DFT results

According to LDA, Al4Zr2C5 [R-3m] (+0.5% [1-100] uniaxial strain) has a near-Fermi-level density of states (DOS, window half-width ≈ 0.4 eV) of 0.174 states/eV per atom.
At the HSE06+D3(BJ) level, Mo2NbSnS8 [Amm2] (-0.8% [001] uniaxial strain) shows a near-Fermi-level density of states (DOS, window half-width ≈ 0.4 eV) of 0.243 states/eV per atom, a strain energy per atom of 0.457 meV per atom and a tension-positive uniaxial stress of -1.106 GPa.